Computed values

[r2SCAN+U] NiTe2O5 (No. 60): mass density = 5.68 g/cm^3, formation energy ΔEcp relative to the most competing phases = 24 meV/atom [measured: NiTe2O5 (Pnma): density 5.71 g/cm³ (single crystal)]
[GGA-PBEsol] CeHf6N9 (No. 148): mass density = 10.02 g/cm^3, formation energy ΔEcp relative to the most competing phases = 99 meV/atom, Fermi-level density of states = 0.52 per eV per atom
[r2SCAN+rVV10] LiIrAl2 (No. 225): mass density = 7.82 g/cm^3, formation energy ΔEcp relative to the most competing phases = -34 meV/atom, energy of cohesion = 4.93 eV atom⁻¹, Fermi-level density of states = 0.37 per eV per atom
[r²SCAN] CaCd2Si2I6F8 (No. 147): mass density = 3.56 g/cm^3, formation energy ΔEcp relative to the most competing phases = 34 meV/atom, energy of cohesion = 3.75 eV atom⁻¹
[r²SCAN] AcCoSi3 (I4mm): mass density = 6.94 g/cm^3, formation energy ΔEcp relative to the most competing phases = 52 meV/atom, energy of cohesion = 4.95 eV atom⁻¹, Fermi-level density of states = 0.39 per eV per atom
[r2SCAN+rVV10] Ir2Si3S3 (No. 148): mass density = 6.93 g/cm^3, formation energy ΔEcp relative to the most competing phases = -1 meV/atom, energy of cohesion = 5.59 eV atom⁻¹
[r2SCAN+U+rVV10] Cu3O2(O2) (No. 15): mass density = 6.05 g/cm^3
[r2SCAN+rVV10] Cs2AuH2 (P21/m): mass density = 5.01 g/cm^3, formation energy ΔEcp relative to the most competing phases = 44 meV/atom, energy of cohesion = 2.28 eV atom⁻¹
[r²SCAN] magnesium antimonate (MgSb2O6) (No. 136): mass density = 5.99 g/cm^3, formation energy ΔEcp relative to the most competing phases = -139 meV/atom, energy of cohesion = 4.60 eV atom⁻¹ [measured: density 5.99 g/cm³ (byströmite, calculated from X-ray cell)]
[r2SCAN+rVV10] Mo3Sb4Te3 (Im-3m): mass density = 8.56 g/cm^3, formation energy ΔEcp relative to the most competing phases = 55 meV/atom, energy of cohesion = 3.80 eV atom⁻¹, Fermi-level density of states = 0.49 per eV per atom
[r2SCAN+rVV10] MgZnSi2As4 (I-4): mass density = 4.16 g/cm^3, formation energy ΔEcp relative to the most competing phases = 13 meV/atom, energy of cohesion = 3.50 eV atom⁻¹
[r2SCAN+U] Cu2CoMnO4 (No. 10): mass density = 5.75 g/cm^3, formation energy ΔEcp relative to the most competing phases = 13 meV/atom
[GGA-PBEsol] Ti7In2Ga2B8 (No. 31): mass density = 5.74 g/cm^3, formation energy ΔEcp relative to the most competing phases = 33 meV/atom, Fermi-level density of states = 0.32 per eV per atom
[r²SCAN] Ni4PdPtIr2O16 (No. 35): mass density = 8.07 g/cm^3, formation energy ΔEcp relative to the most competing phases = 47 meV/atom, energy of cohesion = 4.47 eV atom⁻¹, Fermi-level density of states = 0.46 per eV per atom
[r²SCAN] diniobium pentoxide (Nb2O5) (No. 59): mass density = 4.49 g/cm^3, formation energy ΔEcp relative to the most competing phases = 9 meV/atom, energy of cohesion = 6.75 eV atom⁻¹ [measured: Nb2O5 (phase not stated): density 4.6 g/cm³ (given as specific gravity), cohesive energy 6.79 eV per atom]
[r2SCAN+U] LiFeSnO4 (No. 62): mass density = 5.12 g/cm^3, formation energy ΔEcp relative to the most competing phases = 73 meV/atom [measured: density 5.32 g/cm³ (ramsdellite, powder, high-temperature form)]
[r²SCAN] Na3YI2Br4 (No. 14): mass density = 3.75 g/cm^3, formation energy ΔEcp relative to the most competing phases = 19 meV/atom, energy of cohesion = 3.32 eV atom⁻¹
[r2SCAN+rVV10] Ge3F8 (No. 14): mass density = 4.29 g/cm^3, formation energy ΔEcp relative to the most competing phases = -25 meV/atom, energy of cohesion = 4.18 eV atom⁻¹
[r²SCAN] PdCu4AgAu6 (No. 47): mass density = 14.96 g/cm^3, formation energy ΔEcp relative to the most competing phases = -1 meV/atom, energy of cohesion = 3.68 eV atom⁻¹, Fermi-level density of states = 0.23 per eV per atom
[r²SCAN] ReAlSi (No. 129): mass density = 9.89 g/cm^3, formation energy ΔEcp relative to the most competing phases = -126 meV/atom, energy of cohesion = 5.79 eV atom⁻¹
[r²SCAN] TiFeOs2Al2 (No. 65): mass density = 10.94 g/cm^3, formation energy ΔEcp relative to the most competing phases = 115 meV/atom, energy of cohesion = 5.93 eV atom⁻¹, Fermi-level density of states = 0.49 per eV per atom
[r²SCAN] Ir2CuB (No. 194): mass density = 16.02 g/cm^3, energy of cohesion = 6.20 eV atom⁻¹, Fermi-level density of states = 0.382 per eV per atom
[r2SCAN+rVV10] Pd7PtIn2Al2 (No. 6): mass density = 11.05 g/cm^3, formation energy ΔEcp relative to the most competing phases = 27 meV/atom, energy of cohesion = 4.86 eV atom⁻¹, Fermi-level density of states = 0.41 per eV per atom
[r²SCAN] Ca4LaPd15 (No. 123): mass density = 9.05 g/cm^3, formation energy ΔEcp relative to the most competing phases = 50 meV/atom, energy of cohesion = 4.27 eV atom⁻¹, Fermi-level density of states = 0.62 per eV per atom